Simulation summary

r²SCAN gives Ce2EuSi2S8 in No. 9 a site moments (Eu) of 6.81 μB.